Calculated properties

When a nearest-neighbor B(Ga)–Li(Ga) pair in gallium nitride (GaN) (q = -2, point group C1) is calculated with HSE06 at r²SCAN's lattice (remark: further local modes may be missing), the shortest B–N bond length at the defect is 1.558 Å.